Simulation summary

[r2SCAN+rVV10] ordered K0.5Na0.5AlTeS [P4212]: ρ = 3.45 g/cc, decomposition energy ΔEd (compound minus competing phases) = 68 meV per atom, cohesive energy (E_coh) = 3.71 eV atom⁻¹
[r2SCAN+rVV10] Al2SeS2 [Cc]: ρ = 2.92 g/cc, decomposition energy ΔEd (compound minus competing phases) = 20 meV per atom, cohesive energy (E_coh) = 4.42 eV atom⁻¹